First-principles data

tungsten carbide in P-6m2, hexagonal, migration of the B interstitial, on the way B takes a site of C and pushes that atom out, at the highest saddle for diffusion in three dimensions, B next to 2 C and 2 W | r2SCAN | energy ħω of the lower of the two B modes transverse to the diffusion path (frozen lattice): 83 meV | vibrational quantum of B for the higher of two modes orthogonal to the reaction coordinate (rigid host): 155 meV
tantalum in P4₂/mnm, tetragonal, migration of the B interstitial, at the highest saddle for diffusion in three dimensions, B next to 5 Ta | r2SCAN | energy ħω of the lower of the two B modes transverse to the diffusion path (frozen lattice): 66 meV | vibrational quantum of B for the higher of two modes orthogonal to the reaction coordinate (rigid host): 81 meV
hafnium carbide in Fm-3m, cubic, B interstitial, most stable site, B next to 3 C and 1 Hf | r2SCAN | lowest of the three local vibrational mode energies of B (host atoms fixed): 81 meV | B vibrational energy ħω (middle of three modes, frozen host lattice): 81 meV | highest B vibrational frequency ħω in the rigid-lattice approximation: 94 meV